Calculated properties

bare RuAl(110), surface Ru atom (bonded to H, 6 Al and 4 Ru; 0.1 Å above the adsorbate-free surface's top heavy atom; one of 2 alike) beside adsorbed atomic H, coverage 1.00 per nm² | PBEsol ΔSCF on r2SCAN+rVV10 geometries (remark: its lab check passed, but had no case like this) | EB(Ru 3d5/2) − EB(substrate Ru 3d5/2): -0.05 eV
(2×1) O/Mo(110) surface (1/2 ML O in 3-fold hollows) with an additional 10.7 adsorbed F per nm², removal of one surface atom as MoO2F2(g), A = 1.12 nm² per surface cell | rev-vdW-DF2//r2SCAN+rVV10 (remark: not checked against measurements; a rebuilt layer, which a real surface needn't reach; an upper bound) | energy cost of removal at the easiest site found, with any ligands abstracted from the surface: 1.16 eV
electron-attachment-induced cleavage of vapor-phase SiH3O into neutral Si(O)H2 and the atomic hydrogen anion, parent molecule: siloxy radical | B2GP-PLYP-D3(BJ)//ωB97X-D3(BJ) (remark: not checked against measurements) | thermodynamic energy threshold E_thr at 0 K: 0.63 eV
silicon (Si), Ti in an interstitial position (Ti_i), charge state +1, 3 unpaired electrons, free-carrier scattering neglected, defect concentration 1 × 10²⁰ cm⁻³ | r2SCAN + T-matrix and Boltzmann transport (remark: this method missed its lab check on dopants that give free carriers; leaves out scattering by the defect's spin or reorientation) | defect contribution to the mean phonon scattering rate at 1 THz: 0.099 ns⁻¹ | defect contribution to the mean phonon scattering rate at 1.5 THz: 0.55 ns⁻¹ | defect contribution to the mean phonon scattering rate at 2 THz: 2.0 ns⁻¹ | defect contribution to the mean phonon scattering rate at 3 THz: 13 ns⁻¹ | defect contribution to the mean phonon scattering rate at 4 THz: 63 ns⁻¹ | defect contribution to the mean phonon scattering rate at 6 THz: 130 ns⁻¹